Calculated properties

Q: What does DFT-r2SCAN give for Cr1 Mn1 S6 Ta1 in Cm (remark: doubtful: it includes the strain energy of another functional's geometry)?
A: The mixing enthalpy with respect to C2/m TaMn2S6 and C2/m TaCr2S6 is -47.29 meV atom⁻¹.